Calculated properties

Within HISS, Nb₄Mo₃Ni₂ (space group P3̄m1) (uniaxial ε_[11̄00] = -2.25%, ε⊥ = 0) is found to have a computed band gap of 0.00 eV. Within LDA, LiAgC₂ (space group P6̄m2) (biaxially strained by +3% in the (0001) plane) is found to have a computed band gap of 1.58 eV.